DFT results

polar Pca2_1 Hf$_{0.5}$Zr$_{0.5}$O$_2$(001) slab between the (111) faces of two molybdenum electrodes shorted together, thickness 8 cation planes, chemically ordered alloy, bcc-Mo strained in plane to the ferroelectric, atomically sharp interfaces, monodomain, polarization with respect to the cubic fluorite phase by TASK on r2SCAN+rVV10 geometries (remark: not checked against measurements; the electrode is strained by up to 6.3%; an electrode reconstructed) → out-of-plane electric field in the film (negative when opposite to the polarization) 5.2 MV/cm
polar Pca2_1 Hf$_{0.5}$Zr$_{0.5}$O$_2$(111) slab between the (0001) faces of two ruthenium electrodes shorted together, 6 cation planes thick, ordered alloy, hcp Ru strained to fit the film, abrupt single-domain model, polarization counted from cubic fluorite, with Si in place of all the outermost cations at its top interface, polarized away from the top interface by r2SCAN+rVV10 (remark: not checked against measurements; the film became distorted at an interface) → out-of-plane electric field in the film (negative when opposite to the polarization) 1.9 MV/cm
a shorted capacitor of tetragonal (P4mm) PbTiO3 (001) between SrO-ended SrRuO3(001) electrodes, 17 cation planes thick, ending in TiO2, cubic perovskite SrRuO3 strained to fit the film, abrupt single-domain model, with Hf in place of all the outermost cations at its top interface, polarized away from the top interface by RPBE on r2SCAN+rVV10 geometries (remark: not checked against measurements; sensitive to spin; carriers spilled into the film in r2SCAN+rVV10, so barriers and fields reflect a pinned band edge, not the interface) → out-of-plane electric field in the film (negative when opposite to the polarization) -3.6 MV/cm
a shorted capacitor of polar (Pca21) Hf0.5Zr0.5O2 (001) between W(110) electrodes, 8 cation planes thick, ordered alloy, bcc W strained to fit the film, abrupt single-domain model, polarization counted from cubic fluorite, with 1/2 F added for each outermost cation at its top interface, polarized toward the top interface by RPBE on r2SCAN+rVV10 geometries (remark: not checked against measurements) → out-of-plane electric field in the film (negative when opposite to the polarization) 1.4 MV/cm
parallel-plate capacitor of wurtzite-type Al$_{0.67}$Sc$_{0.33}$N(0001) with both Pt(111) plates grounded, 8 cation planes thick, ordered alloy with zigzag chains of the rarer cation, fcc Pt strained to fit the film, abrupt single-domain model, with 1/3 N removed and 1/3 O added for each outermost cation at its top interface, polarized toward the top interface by LDA on r2SCAN+rVV10 geometries (remark: not checked against measurements) → out-of-plane electric field in the film (negative when opposite to the polarization) -1.8 MV/cm
wurtzite-phase Al$_{0.67}$Sc$_{0.33}$N (0001) layer between two grounded Ti-terminated TiN (111) contacts, 8 cation planes thick, ordered alloy with zigzag chains of the rarer cation, rock-salt TiN strained to fit the film, abrupt single-domain model, with 2/3 N added for each outermost cation at its top interface, polarized away from the top interface by TASK on r2SCAN+rVV10 geometries (remark: not checked against measurements; the electrode is strained by up to 5.6%; an electrode reconstructed) → out-of-plane electric field in the film (negative when opposite to the polarization) -0.9 MV/cm